{"formula": "wurtzite ZnS", "sg": "P63mc", "case": "(10-10) surface, 13.1 Å film", "xc": "GGA-PBE", "remark": "doubtful: it includes the strain energy of another functional's geometry", "surface energy [J/m²]": 0.38}
{"formula": "B2 ScAl", "sg": "Pm3̄m", "xc": "GGA-PBE", "average DOS within approximately ±0.4 eV of the Fermi level [states/eV per atom]": 0.517}